Calculated properties

Formula  Case  Method  Remark  Result
the reaction H2* → 2 H* on Rh(211) precovered with 2.2 (EtCp) per nm²  1.78 nm² cell  harmonic transition-state theory on rev-vdW-DF2  this method missed its lab check on clean surfaces' barriers; it may split as it lands; the layer rearranges into a higher form than its reference, and a lower one may exist; the search may have missed a lower arrangement of the layer  log10(k_1/s⁻¹), forward step, T = 200 °C 11.4; log10(k_1/s⁻¹), forward step, T = 300 °C 11.4; log10(k_1/s⁻¹), forward step, T = 400 °C 11.4
reaction IrCp(CO)2* → Ir(cyclo[CCHCHCHCH])(CO)2* + H* on Ir(211) precovered with 7.7 NH per nm²  1.82 nm² cell  harmonic transition-state theory on RPBE//rev-vdW-DF2  may be too fast, as any rise to the separated fragments isn't counted  log10(k_1/s⁻¹), forward step, T = 200 °C 2.8; log10(k_1/s⁻¹), forward step, T = 300 °C 4.6; log10(k_1/s⁻¹), forward step, T = 400 °C 5.8; log10 of the reactive sticking probability at 300 °C, assuming no blocking by the layer -13.5
surface reaction H2O(ads) → OH(ads) + H(ads) on Cp-covered Ru(10-15) (1.8 Cp nm⁻²)  1.69 nm² cell  harmonic transition-state theory on rev-vdW-DF2  this method missed its lab check on clean surfaces' barriers  log10(k_1/s⁻¹), forward step, T = 200 °C 7.9; log10(k_1/s⁻¹), forward step, T = 300 °C 8.7; log10(k_1/s⁻¹), forward step, T = 400 °C 9.3; log10(k_rev/s⁻¹) at 300 °C, per site at unit coverages -1.1
reaction MoO2(acac)2* → MoO2(acac)* + acac* on Mo(110) precovered with 1.1 acac per nm²  1.75 nm² cell, acac: acetylacetonate  harmonic transition-state theory on rev-vdW-DF2  this method missed its lab check on clean surfaces' barriers; the program warned about an electronic state; the barrier may be far too high, as the path may not begin at the reactant's lowest pose; the search may have missed a lower arrangement of the layer; may be too fast, as any rise to the separated fragments isn't counted  log10(k_1/s⁻¹), forward step, T = 200 °C 7.1; log10(k_1/s⁻¹), forward step, T = 300 °C 8.1; log10(k_1/s⁻¹), forward step, T = 400 °C 8.9